Crystal	Space group	Functional	E_form [eV per atom]
BaSnAs	P2_1/m	DFT-HSE06	-0.68
InSiP	R3m	PET-OMAD-S (machine-learned potential)	-0.09